Simulation summary

trigonal InO6Pa2 (P-3m1) by r2SCAN+rVV10 → ΔHf -3.28 eV per atom
Li5CuO4 (C2/m) by r2SCAN meta-GGA → calculated minimum direct band gap 1.54 eV
orthorhombic HO3PSn (Cmce) by an optimally tuned hybrid (PBE-based, with a spin-orbit correction) → excess of the minimum direct energy gap over Eg as predicted by the optimally tuned hybrid 0.18 eV
Ti2VMo2Tc2 (R-3m) by r2SCAN meta-GGA → atomic volume 14.8 Å³/atom
TlPaO4 (I41/a) by r2SCAN meta-GGA → net magnetization 0.00 μB/atom
tetragonal Hf2MnTe2 (I4/mmm) by r2SCAN meta-GGA → atomic volume 24.7 Å³/atom
tetragonal As27Ga11Mg8Sn8 (I-4) by r2SCAN meta-GGA → net magnetization 0.00 μB/atom
rhombohedral C2SeY4 (R-3m) by rev-vdW-DF2 → ΔHf -0.87 eV per atom